Calculations on Ca3Sn2PbHg3O6Cl6 [Cm] with WC yield an electron effective mass of 0.67 m0. Calculations on HgMg2O3 [C2/m] with TASK yield an electron effective mass of 0.26 m0. With r²SCAN+D3(BJ), we obtain for an atomically thin sheet of Ga3In3Se4Te2 [Cm] (1L) an electron effective mass of 0.19 m0. With AK13, we obtain for B3LiN6Sr4 [Im-3m] an electron effective mass of 0.54 m0. Calculations on La2O6PbSn [R3] with r2SCAN meta-GGA yield an electron effective mass of 1.47 m0. With vdW-DF2, we obtain for Cd2Cs2Cu2S3Se [Cm] an electron effective mass of 0.32 m0. Calculations on MgSi2O5 [Cmcm] with MS0 yield an electron effective mass of 0.45 m0. With rVV10, we obtain for Br4Co3RhTe4 [R3m] an electron effective mass of 0.78 m0.